DFT results

Compound	Space group	Case	Functional	Remark	Calculated band gap in the photodiode [eV]
BaSiO3	C2/c	-	HSE06, with r2SCAN's spin-orbit correction	-	6.28
SrSn3S4	Pm	-	HSE06, with r2SCAN's spin-orbit correction	-	1.03
HfSi2O6	C2/c	-	HSE06, with r2SCAN's spin-orbit correction	-	7.42
silicon disulfide	P2_1/c	-	HSE06, without spin-orbit coupling	-	4.12
La2MoO6	I4_1/acd	-	HSE06, with r2SCAN's spin-orbit correction	-	4.00
PbSe3	P2_1/m	-	HSE06, with r2SCAN's spin-orbit correction	-	0.42
tetragonal YOF	P4/nmm	-	HSE06, with r2SCAN's spin-orbit correction	-	6.64
zircon-type hafnium silicate	-	wavelength: 150, thickness: 2000, diameter: 80, bias: 5, gap: HSE06, bands: semilocal	HSE06, with r2SCAN's spin-orbit correction	-	7.23
HgAsP	R3m	-	HSE06, with r2SCAN's spin-orbit correction	-	0.83
ZnHfN2	P3m1	-	HSE06, with r2SCAN's spin-orbit correction	-	3.31
BiIn3S6	P2_1/m	-	HSE06, with r2SCAN's spin-orbit correction	-	2.01
MgCdSn2P4	I-4	-	HSE06, with r2SCAN's spin-orbit correction	-	1.66
Bi3InS6	R3m	-	HSE06, with r2SCAN's spin-orbit correction	-	0.85
Ag2InGaO4	P-3m1	wavelength: 355, thickness: 2000, diameter: 80, bias: 5, gap: HSE06, bands: semilocal, hole mobility: 23	HSE06, with r2SCAN's spin-orbit correction	with an input set by hand	1.74
lanarkite-type Pb2O(SeO4)	-	-	HSE06, with r2SCAN's spin-orbit correction	-	3.61
BiZrO4	P-1	-	HSE06, with r2SCAN's spin-orbit correction	-	2.26